First-principles data

Q: What does PBE+D3(BJ) give for Sn substituting for Sb in InGaAsSb [P3m1] (1 in 9) (remark: doubtful: the moment doesn't fit the electron count, so bands are partly filled on this k-mesh)?
A: The net spin moment of the cell is 0.679 μB and the largest spin moment on one atom is 0.071 μB.

Q: What does HSE06+D3(BJ) give for Sb substituting for Te in HgZnSeTe [P3m1] (1 in 9)?
A: The net spin moment of the cell is 2.997 μB and the largest spin moment on one atom is 0.291 μB.

Task: estimate the PW91 result for a neutral F vacancy (site 4 of 5) in Sr3CaHF7 [Amm2] (24-atom cell).
Answer: net spin moment of the cell 1 μB and largest spin moment on one atom 0.031 μB

Task: estimate the DFT (PBEsol) result for Cl incorporated on the O sublattice (6-fold site) in tetragonal Sr₂NiWO₆ (1 in 18) (remark: doubtful).
Answer: net spin moment of the cell 4.998 μB and largest spin moment on one atom 1.437 μB

Task: estimate the WC result for In incorporated on the Cd sublattice in rhombohedral CdPtF₆ [R-3] (1 in 4) (remark: doubtful).
Answer: net spin moment of the cell 0.413 μB and largest spin moment on one atom 0.080 μB

Q: What does DFT (PBEsol) give for Ag incorporated on the Ca sublattice in tetragonal CaIn₂O₄ [I4₁/amd] (1 in 4)?
A: The net spin moment of the cell is 0.999 μB and the largest spin moment on one atom is 0.348 μB.

Q: What does DFT (PBE) give for a neutral N monovacancy in rhombohedral Al₆C₃N₂ [R-3m] (33-atom cell) (remark: doubtful)?
A: The net spin moment of the cell is 0.052 μB and the largest spin moment on one atom is 0.002 μB.

Task: estimate the DFT (PBE) result for Zr incorporated on the Y sublattice (site 1 of 2) in monoclinic YGaAlN₃ [Cm] (16.7% Zr) (remark: doubtful).
Answer: net spin moment of the cell 0.327 μB and largest spin moment on one atom 0.116 μB

Q: What does DFT (PBE) give for N incorporated on the O sublattice (site 3 of 3) in orthorhombic Li₃AsO₄ [Pmn2₁] (1 in 16)?
A: The net spin moment of the cell is 0.999 μB and the largest spin moment on one atom is 0.547 μB.

Task: estimate the DFT (PBE) result for N incorporated on the O sublattice (4-fold site) in hexagonal La₂O₃ (1 in 18).
Answer: net spin moment of the cell 1 μB and largest spin moment on one atom 0.577 μB

Q: What does DFT (r2SCAN) give for a neutral Li monovacancy in wurtzite LiBr (36-atom cell) (remark: doubtful)?
A: The net spin moment of the cell is 0.999 μB.

Task: estimate the DFT (PBE) result for Pb incorporated on the Bi sublattice in orthorhombic BiSeI [Pnma] (1 in 8) (remark: doubtful: the moment doesn't fit the electron count, so bands are partly filled on this k-mesh).
Answer: net spin moment of the cell 0.807 μB and largest spin moment on one atom 0.073 μB